First-principles data

compound; symmetry; functional; magnetization M [Bohr magnetons per atom]
ordered RhIn0.5Ga0.5; P4/mmm, #123; r²SCAN+rVV10; 0.00
BaLaN6ReW; R3, #146; DFT (r2SCAN); 0.00